First-principles data

Experiment gives AuIn2 (Fm-3m) a density of 10.3 g/cm³. When AuIn2 in P63/mmc is calculated with DFT (r2SCAN), the crystallographic density D$_x$ is 9.67 g/cm3, the energy relative to the most stable decomposition products is 127 meV per atom, the E$_{coh}$ per atom is 2.93 eV per atom and the density of states at the Fermi energy is 0.29 per eV per atom.